DFT results

| crystal | space group | case | theory | remark | result |
|---|---|---|---|---|---|
| zircon-type ZrSiO4 | - | Au_{Zr} | r²SCAN | - | Bader charge of the Au atom in charge state +3 1.77 e; Bader charge of the Au atom in charge state +1 1.76 e; Bader charge of the Au atom in charge state 0 1.60 e; Bader charge of the Au atom in charge state -1 1.41 e; Bader charge of the Au atom in charge state -2 1.13 e; Bader charge of the Au atom in charge state -3 0.65 e |
| fluorinated monoclinic HfO2(001) surface with 7.6 bridging F atoms per nm² | - | Zn atom (bonded to 2 C, and to O of the surface) of intact adsorbed ZnEt2, at a coverage of 0.95/nm² | r2SCAN ΔSCF on r2SCAN+rVV10 geometries | not checked against measurements; one of several forms of this termination; the surface is metastable, as it has a lower form | Zn 2p3/2 core-level shift vs. Zn bonded to 2 C in gas-phase diethylzinc -1.13 eV; initial-state part of the Zn 2p3/2 shift (relative to Zn bonded to 2 C in gaseous ZnEt2) 0.03 eV; final-state (screening) part of the Zn 2p3/2 shift (relative to Zn bonded to 2 C in gaseous ZnEt2) -1.16 eV |
| the aqueous cleavage of the Si-N bond of SiF3-NHSiF3 (a cluster model of silicon nitride) by HF2⁻ | - | 3 further explicit waters, etchant at 1 mol/L, associative path | r2SCAN-D4/SMD//B3LYP-D4 | this method missed its lab check; ωB97M-V's Si-N barriers are far below those from measured etch rates | Gibbs energy of activation at 25 °C taken as the largest increase from the reactants or any preceding minimum 36.0 kJ/mol; log10 k (Eyring, per bond, k in s⁻¹, 25 °C, 1 M etchant) 6.5 |
| wurtzite gallium nitride | P63mc, no. 186 | Fe_{Ga}-Cd_{Ga}, charge 0, spin 2, about C1 symmetry, nucleus: Fe with 4 N at 1.85 to 1.96 Å, part of the defect and with the most spin | HSE06 | transition-metal guests' couplings missed their lab check; the orbital term is left out, and may be large | isotropic ⁵⁷Fe hyperfine coupling constant A_iso -14.7 MHz; axial component T of the ⁵⁷Fe hyperfine tensor (A∥ = a_iso + 2T) 1.72 MHz |
| elementary step *N2H4 → 2 *NH2 on Ir(111) in the presence of 2.9 preadsorbed CH2CHCH2 species per nm² | - | supercell area of 1.03 nm² | optB88-vdW//rev-vdW-DF2 | not checked against measurements | reaction energy with each species adsorbed separately -1.25 eV |
| Mg3CdTe4 | P-43m, no. 215 | Ga_{Mg}, chemically ordered alloy | r2SCAN+rVV10 | this charge state isn't settled | Bader charge of the Ga atom in charge state +1 0.77 e; Bader charge of the Ga atom in charge state -1 0.26 e |
| Si2Cl6* → SiCl2SiCl3* + Cl* on the Si-terminated CoSi2(111) surface with 5.4 CH2CHCH2/nm² preadsorbed | - | supercell area of 1.12 nm² | harmonic transition-state theory on rev-vdW-DF2 | this method missed its lab check on clean surfaces' barriers; the surface itself rearranges; the barrier may be too high, as the path starts above the reactants' lowest state; the layer rearranges into a higher form than its reference, and a lower one may exist; the barrier may be too low, as DFT didn't follow the whole path; may be too fast, as any rise to the separated fragments isn't counted | log10 of the forward rate coefficient in s⁻¹ at 200 °C -1.2; log10 of the forward rate coefficient in s⁻¹ at 300 °C 1.3; log10 of the forward rate coefficient in s⁻¹ at 400 °C 3.0 |
| ZrN (100) surface, bare before adsorption, with 1.2 × 10¹⁴ O atoms/cm² adsorbed | - | 0.84 nm² supercell | r2SCAN+rVV10 | a rebuilt layer, which a real surface needn't reach | ⟨q_Bader⟩, added O, CN_Zr = 1 -1.13 e; mean O-Zr bond distance for added O coordinated to 1 Zr 1.781 angstrom |
| amorphous oxide of In and Zn in the atomic ratio 5:1 | - | In atom (bonded to 5 O at 2.08 to 2.42 Å), pristine, quenched model 3 | HSE06 on r2SCAN geometries | such values missed their lab check, which had only other elements; a learned potential made the glass | C_Q(¹¹⁵In) -141 MHz |
| the reaction SiH2I2* → SiH2I* + I* on Ni/Si-terminated NiSi(111) precovered with 6.9 Cl per nm² | - | 1.16 nm² cell | optB88-vdW//rev-vdW-DF2 | not checked against measurements; it may split as it lands | reaction energy with each species adsorbed separately -0.16 eV |
| RhF6 on Si-terminated MnP-type RhSi(011) (cell axes b < a < c) pre-covered with 20.2 Rh/nm² | - | supercell area of 1.58 nm² | rev-vdW-DF2 | this method missed its lab check on clean surfaces; an adsorbed state may be short-lived; it may split as it lands | coverage-induced change in adsorption energy from the clean surface (positive if weaker) 0.77 eV |
| reaction Ni(EtCp)2* → Ni(cyclo[C(CHCH3)CHCHCHCH])(EtCp)* + H* on Al-terminated Ni2Al3(10-11) | - | - | r2SCAN+rVV10//rev-vdW-DF2 | the same calculation in rev-vdW-DF2 missed its lab check | reaction barrier measured from the adsorbed reactant 1.14 eV; TS energy vs. gas-phase reactant -0.66 eV |
| the reaction SiH2Cl2* → SiH2Cl* + Cl* on Si-terminated TaSi2(10-12) precovered with 17.7 Ta per nm² | - | 1.53 nm² cell | optB88-vdW//rev-vdW-DF2 | the same calculation in rev-vdW-DF2 missed its lab check on clean surfaces' barriers; the layer has a lower arrangement that the search missed; the surface itself rearranges; the clean surface's value is doubtful; further bonds break past the saddle | change in transition-state energy from the clean surface, with both energies relative to the gas -3.01 eV |
| adsorbate-free Co(0001) | - | C atom (bonded to H and 2 C, and to Co of the surface; one of 2 alike) of intact adsorbed Mo(C6H6)2, at a coverage of 1.19/nm² | PBEsol ΔSCF on r2SCAN+rVV10 geometries | not checked against measurements; partly dissociated, with a bond stretched by over 18% | core-level C 1s binding-energy shift (relative to C bonded to H, 2 C and Mo in gaseous Mo(C6H6)2, after adding the adsorbate-free surface's work function) -1.07 eV |
| HfZrO4 (HZO) | Pc, no. 7 | Sb_{Hf}, polar o-phase, (001) planes stacked Hf/Zr/Hf/Zr, q = 0, spin state S = 1/2, local symmetry ~C1 | DD-PBE0 on HSE06 geometries | this charge is never the stable one | N↑ − N↓ summed over all Hf atoms 0.02 electrons; N↑ − N↓ summed over all O atoms 0.61 electrons; N↑ − N↓ summed over all Sb atoms 0.33 electrons; N↑ − N↓ summed over all Zr atoms 0.04 electrons |
| oxidation of the Si–H bond in the silicon cluster model SiH(SiH3)F–H by HO2⁻ in aqueous solution | - | extra explicit H2O: 3, etchant: 1 mol/L, reaction type: multistep oxidation | PBE0-D3(BJ)/SMD//B3LYP-D4 | this method missed its lab check; the change with temperature is unreliable | log10 k (Eyring, per bond, k in s⁻¹, 80 °C, 1 M etchant) 5.5 |
| a-InGaZnO (In:Ga:Zn = 1:3:6) | - | O atom (bonded to 1 Ga and 2 Zn; 3.71 Å from the defect) at interstitial H (charge -1; as a hydroxyl; nearest metals Zn at 2.3 Å, Zn at 2.5 Å, Ga at 2.6 Å, Ga at 2.6 Å and Zn at 2.7 Å) | r²SCAN | such values missed their lab check; a learned potential made the glass; it may ionize in a larger cell; metals trap two of the electrons, and in HSE06 such forms are almost never as stable as charge +1 | oxygen-17 quadrupolar coupling C_Q 5.11 MHz; electric-field-gradient (EFG) asymmetry η 0.38 |
| α-cristobalite SiO2(101) surface with 4.9 single silanol groups per nm² | - | surface O atom (bonded to Si, and to In of the adsorbate; 0.3 Å below the adsorbate-free surface's top heavy atom) beside the adsorbed product of the step O-InMe2* → O-In(CH2)* + CH4 (earlier: InMe3 binds at O-H and loses Me as CH4), at a coverage of 0.61/nm² | r2SCAN ΔSCF on r2SCAN+rVV10 geometries | its lab check passed, but had no case like this; the product may have lower forms | binding energy Eb of the oxygen 1s level with respect to the vacuum level of the surface without adsorbates (calibrated to one measured line) 536.56 eV; XPS chemical shift of O 1s from the substrate component -1.41 eV; O 1s initial-state shift vs. the substrate line -0.59 eV; final-state contribution to the O 1s core-level shift relative to the substrate peak -0.82 eV |
| bulk solid phase of FeCl2 | C2/m | etch reaction FeCl2(s) + 2 pyridine(g) → FeCl2(py)2(g) (py = pyridine) | r2SCAN+rVV10 | - | net reaction energy per atom removed -0.49 eV |
| a bilayer of HfSSe (Se-Hf-S from the bottom) on HfS2 in AbC BaC stacking | - | sites lettered from the bottom, anions in capitals, strained to a common lattice | RPA@PBEsol on r2SCAN+rVV10 geometries | not checked against measurements; sensitive to the layer spacing, which this method didn't relax | stacking energy with respect to AbC AcB 6.39 meV per unit cell |
| amorphous oxide of In and Ga in the atomic ratio 2:1 | - | O atom (bonded to 1 In and 2 Ga; 3.98 Å from the defect) at interstitial H (charge -1; as H on metal; nearest metals Ga at 1.6 Å, In at 2.1 Å, Ga at 3.0 Å, Ga at 3.1 Å and Ga at 3.4 Å) | HSE06 on r2SCAN geometries | such values missed their lab check; a learned potential made the glass; usually not the lowest form at this charge | oxygen-17 quadrupolar coupling C_Q 4.87 MHz |
| SiC | P63mc | Ta on Si's site at the Si core of the basal 90° Shockley partial, 4H polytype, Burgers vector 1/3⟨1-100⟩, line along ⟨11-20⟩, glide plane (0001), core structure: glide set, with the double-period reconstruction, one defect per 12.3 Å of line | r²SCAN | this method missed its lab check in Si | dislocation binding energy of the defect with charge +1, positive if attractive 0.98 eV; dislocation binding energy of the defect with charge 0, positive if attractive 1.55 eV |
| GaAs (gallium arsenide) | F-43m, no. 216 | Te_As at the As core of the perfect 60° dislocation, Burgers vector 1/2⟨110⟩, line along ⟨110⟩, glide plane (111), core structure: glide set, with a 5/7 ring and a single period, one defect per 16.0 Å of line | r²SCAN | - | nearest-neighbour distance of Te in the bulk, charge state +1 2.68 angstrom; Lowdin charge of Te, bulk defect in charge state +1 0.30 e |
| amorphous oxide of Ga and Zn in the atomic ratio 2:1 | - | O atom (bonded to 2 Ga and 1 Zn at 1.82 to 1.98 Å) (the higher in coupling of 2 such), pristine, quenched model 8 | r²SCAN | such values missed their lab check; a learned potential made the glass | oxygen-17 quadrupolar coupling C_Q 5.99 MHz; electric-field-gradient (EFG) asymmetry η 0.64 |
| anatase titanium dioxide | - | Zn_{Ti}, charge -1, spin 1/2, about C2v symmetry, nucleus: O with 3 Ti at 1.92 to 1.99 Å, 2.7 Å from the atom with the most spin, mean of 4 alike | PBEsol on HSE06 geometries | this charge is never the stable one | a_iso(¹⁷O) -7.54 MHz; ¹⁷O anisotropic HFCC A_aniso (A∥ = A_iso + 2A_aniso) -10.1 MHz; electric quadrupole interaction constant eQV_zz/h of O-17 -1.09 MHz; site spin magnetisation (Voronoi-cell integration) 0.064 electrons |
| Si2CN4 (silicon carbodiimide nitride) | Aea2, no. 41 | Cu_{C} | HSE06 | the carriers may be the host's own; a charge may not be stable; this method missed its lab check | lower limit of the stable charge states -3 e |
| an O vacancy with added 2 H near the interface of SiO2 on Si0.75Ge0.25(001) strained to Si | - | 0.3 Å into the Si0.75Ge0.25 from interface 1 | HSE06 | one site in one model; not checked against measurements | binding energy (positive if bound) relative to 2 separate atoms of interstitial H 8.3 Å into the Si0.75Ge0.25 (Fermi level at the VBM of Si0.75Ge0.25) 2.63 eV; binding energy (positive if bound) relative to 2 separate atoms of interstitial H 8.3 Å into the Si0.75Ge0.25 (Fermi level at mid-gap of Si0.75Ge0.25) 3.54 eV; binding energy (positive if bound) relative to 2 separate atoms of interstitial H 8.3 Å into the Si0.75Ge0.25 (Fermi level at the CBM of Si0.75Ge0.25) 2.62 eV |
| third saddle point along the neutral hydrolysis path of the Si-O bond of Si(OH)3-OSi(OH)3 (cluster model for SiO2) in water | - | 6 further explicit waters, in pure water, associative path; at this point: H transfer | B3LYP-D4/C-PCM | - | distance between the central Si and the leaving O 1.881 angstrom; imaginary frequency magnitude 517 cm-1 |
| outward migration of nitrogen at W(110) | - | weakest-bound N_ads of 6 per cell (10.5 atoms nm⁻²), starting 2.15–4.3 Å below the surface and ending in the first 2.15 Å below it, both at minimum-energy sites, coadsorbates staying on the surface | RPBE on rescaled rev-vdW-DF2 geometries | not checked against measurements | overall ΔE‡ (no ZPE correction) 1.18 eV |
| NH2NH on the (0001) surface of ruthenium precovered with 2.9 PF3 species per nm² | - | supercell area of 1.02 nm² | rev-vdW-DF2 | - | minimum adsorbate–surface N–Ru distance 2.12 angstrom; nitrogen–hydrogen bond length in the adsorbate 1.03 angstrom; internal N-N bond length of the adsorbate 1.45 angstrom |
| amorphous oxide of In and Zn in the atomic ratio 1:2 | - | Zn atom (bonded to 4 O at 1.92 to 2.07 Å), pristine, quenched model 5 | HSE06 on r2SCAN geometries | such values missed their lab check; a learned potential made the glass | ⁶⁷Zn quadrupole coupling constant (C_Q) 21.6 MHz |
| W_Cu at the θ-CuAl2(001)/TiN(001) CSL interface with Al termination of the θ-CuAl2 | - | area per solute 0.72 nm², supercell with 1:4 surface cells, rotation angle 0°, in-plane strains in TiN of 0.3% and 0.3% | r²SCAN | not checked against measurements; an idealized interface, with no sites tried inside the TiN | E_seg,min (from a substitutional site in bulk CuAl2, negative if bound) -0.90 eV |